[revPBE] ZrZn2Al (P4/mmm): formation energy per atom = -0.39 eV/atom
[LAK] PbSrNb2O6 (P4/mmm) (remark: doubtful: it includes the strain energy of another functional's geometry): formation energy per atom = -2.61 eV/atom